Simulation summary

individual tungsten atom adsorbed on Ta(110) with 1/4 ML of tungsten embedded in the first atomic layer / r2SCAN+rVV10 (remark: the added element's arrangement is assumed) / nearest W neighbor distance at the minimum-energy binding site: 2.41 Å / elevation above the unadsorbed surface's outermost atom at the energetically lowest site: 1.65 Å / Bader charge q in the most favorable site: -0.55 e / magnitude of the adatom's Hirshfeld magnetic moment (spin only) at the lowest-energy site: 0.00 Bohr magnetons
silicon adatom on tungsten (211) / PBEsol / nearest W neighbor distance at the minimum-energy binding site: 2.51 Å / elevation above the unadsorbed surface's outermost atom at the energetically lowest site: 1.06 Å / Bader charge q in the most favorable site: -0.34 e / magnitude of the adatom's Hirshfeld magnetic moment (spin only) at the lowest-energy site: 0.00 Bohr magnetons
single Co atom adsorbed on clean WC(0001) with W as the outermost layer / r2SCAN+rVV10 / nearest W neighbor distance at the minimum-energy binding site: 2.48 Å / elevation above the unadsorbed surface's outermost atom at the energetically lowest site: 1.81 Å / Bader charge q in the most favorable site: -0.20 e / magnitude of the adatom's Hirshfeld magnetic moment (spin only) at the lowest-energy site: 1.79 Bohr magnetons